- LiCa4B3N6 (Im-3m): r²SCAN average electron effective mass 0.44 m₀